DFT results

We ran transition-state theory on r2SCAN+rVV10 on the reaction NH3(g) → NH2* + H* (dissociative adsorption) at the two atoms of one dimer (bare C and bare C) on diamond(001) (2×1), H-covered apart from the site (surface cell area 1.01 nm²) (remark: this method missed its lab check on barriers) and found that its decadic logarithm of the rate per available site in 1/s, from the gas phase over the barrier, at 1 Torr and 700 °C is 0.5, its decadic logarithm of the rate per available site in 1/s, from the gas phase over the barrier, at 1 Torr and 900 °C is 1.0 and its decadic logarithm of the rate per available site in 1/s, from the gas phase over the barrier, at 1 Torr and 1100 °C is 1.3. When the etch step (*Ge)SiHCl2 + H2O(g) → *GeH + SiHCl2(OH)(g) (H2O breaking the last Si-Ge back bond) on H-terminated Ge(111) (one H per surface Ge atom) (1.25 nm² supercell) is calculated with transition-state theory on RPBE//r2SCAN+rVV10 (remark: r2SCAN+rVV10 missed its lab check on barriers), the log base 10 of the number of barrier crossings per second per open site from the gas at 25 °C and 1 Torr is -19.7, the log base 10 of the number of barrier crossings per second per open site from the gas at 250 °C and 1 Torr is -10.4 and the log base 10 of the number of barrier crossings per second per open site from the gas at 600 °C and 1 Torr is -5.3.